DFT results

ωB97M-V//r2SCAN+rVV10 predicts that the reaction Ti* + 4 F* + 3 Hhfac(g) → Ti vacancy + TiF(hfac)3(g) + 3 HF(g) at a top Ti atom (originally bonded to 4 O and 2 F) on fluorinated anatase TiO2(101) at an F density of 10.3 per nm² (cell area 1.16 nm²) (remark: r2SCAN+rVV10 missed its lab check on which materials etch; the last uptake includes an O atom's return to its site) has an overall reaction energy per atom removed of 4.01 eV.
RPBE predicts that the Σ5 (210)[001] symmetric tilt CSL boundary in L1₂ Al3Sc with Sc substituted by Mn (1.12 nm² per solute atom) (remark: not checked against measurements) has a Rice-Wang change in the work of separation per solute atom (negative if embrittling) (solute at its most stable site on either fracture surface) of -0.16 eV.
LAK on r2SCAN geometries gives an O atom (bonded to 1 In, 1 Ga and 2 Zn; to 1 Ga and 2 Zn without the defect; 3.42 Å from the defect) at an O vacancy (charge 0; the missing O was bonded to 1 In, 1 Ga and 2 Zn; nearest metals Zn at 1.7 Å, In at 1.7 Å, Ga at 2.0 Å, Zn at 2.4 Å and Zn at 3.5 Å) in amorphous indium gallium zinc oxide with an atomic ratio of In:Ga:Zn = 2:1:3 (remark: such values missed their lab check; a learned potential made the glass; it may ionize in a larger cell; includes a lasting rearrangement of the glass) a quadrupole coupling C_Q of ¹⁷O of -2.63 MHz.
r2SCAN+rVV10 predicts that the reaction O-H* + AlEt3 → O-AlEt2* + C2H6 (first ligand exchange) on hydroxylated α-Al2O3(0001), with 15.3 bridging OH per nm² (1.37 nm² cell) (remark: not checked against measurements) has an adsorption energy before reaction (negative if bound) of -1.81 eV, a reaction energy (from the separated reactants to the separated products) of -2.37 eV, a reaction energy (from the separated reactants to the separated products, at the best site found) of -2.79 eV, a reaction energy (from the separated reactants to the adsorbed products, before desorption) of -2.67 eV and a desorption energy of the gaseous product of 0.30 eV.
harmonic transition-state theory on optB88-vdW//rev-vdW-DF2 predicts that the reaction Al(CH3CH(CH2)CH3)(CH3CH(CH3)O)* → Al(CH3CH(CH2)CH3)* + CH3CH(CH3)O* on Al-terminated γ-TiAl(110) (remark: the same calculation in rev-vdW-DF2 missed its lab check on barriers) has a log10 of the forward rate constant in s⁻¹ (200 °C) of 6.0, a log10 of the forward rate constant in s⁻¹ (300 °C) of 7.1, a log10 of the forward rate constant in s⁻¹ (400 °C) of 7.8 and a log10 of the backward rate constant in s⁻¹ (300 °C, per site at unit coverages) of 8.8.
PBEsol ΔSCF on r2SCAN+rVV10 geometries predicts that a surface Hf atom (bonded to 6 O, and to O of the adsorbate; 0.9 Å below the adsorbate-free surface's top heavy atom; one of 3 alike) beside intact adsorbed Mo(CO)6 on clean m-HfO2(-111) (areal coverage of 0.76 per square nanometer) (remark: its lab check passed, but had no case like this; less sure for a transition metal in a compound) has a core-level Hf 4f7/2 binding-energy shift (relative to the substrate's own line) of 0.04 eV.
RPBE gives H at the Σ11 (113) symmetric tilt boundary about [1-10] in fcc Al (areal solute density 1.08 atoms/nm²) (remark: the same calculation in r2SCAN missed its lab check) a segregation energy from its most stable site in bulk Al (negative if bound) (most stable site) of -0.17 eV.
DFT-r2SCAN predicts that the threading edge (a-type) dislocation in InN [P63mc] (Burgers vector 1/3⟨11-20⟩, line along [0001], glide plane (1-100), core structure: 4 ring, dipole array with cores 20 Å apart) (remark: not checked against measurements) has a lowest change in an atom's Voronoi volume from the bulk (at the core) of -7.2 % and a highest change in an atom's Voronoi volume from the bulk (at the core) of 9.3 %.